Computed values

Calculations on La on Zr's site in ZrSiO4 (space group I41/amd) (charge 0, spin 1/2, about C1 symmetry, nucleus: Si with 4 O at 1.61 to 1.66 Å, 2.86 Å from the atom with the most spin) with DD-PBE0 on HSE06 geometries (remark: the defect's images may have set the spin's place) yield a local spin population from Voronoi analysis of -0.004 electrons.
With RPBE, we obtain for cubic BP (space group F-43m) (under uniaxial tension along [100], all other stress components relaxed) (remark: not checked against measurements; in r2SCAN an instability sets in before the peak) an engineering tensile strain at peak stress of 35 %.
Calculations on a Zn atom (bonded to 4 O; 1.77 Å from the defect) at an O vacancy (charge +2; the missing O was bonded to 2 In and 2 Zn; nearest metals Zn at 1.8 Å, In at 2.6 Å, Zn at 2.6 Å, In at 2.7 Å and In at 3.4 Å) in amorphous multicomponent oxide with In, Ga and Zn cations in a mole ratio of 2:1:3 with r²SCAN (remark: such values missed their lab check; a learned potential made the glass; includes a lasting rearrangement of the glass) yield a zinc-67 quadrupolar coupling C_Q of 19.2 MHz and a η_Q of 0.65.
Calculations on a lead-for-boron substitution in monoclinic Al7BN8 (space group Cm) (alloy with an ordered atomic arrangement) with G₀W₀@r2SCAN + r2SCAN relaxation energies (remark: spin-orbit coupling matters here, and is left out; a charge may not be stable; the host's gap may be too narrow; not converged with the cell's size; not checked against measurements) yield an E(0/+) - E_VBM of 3.07 eV and an E(-/0) - E_VBM of 3.15 eV.